compound  system  method  remark  ¹⁷O C_Q [MHz]
low-density a-InGaZnO4 model with ρ = 5.53 g·cm⁻³  O atom (bonded to 2 In and 2 Zn at 2.07 to 2.17 Å), defect-free, quenched sample 5  r2SCAN with semicore states  such values missed their lab check; a learned potential made the glass  4.30